Q: What does r2SCAN give for wurtzite AlN with Ca on 16.7% of the cation sites and Si on 16.7% of the cation sites ((0001) film at +1% biaxial strain, one quasi-random Al32Ca8Si8N48 cell, lowest unconstrained path found for polarization reversal in 48 formula units) (remark: not checked against measurements)?
A: The ferroelectric switching barrier is 67.1 meV per formula unit.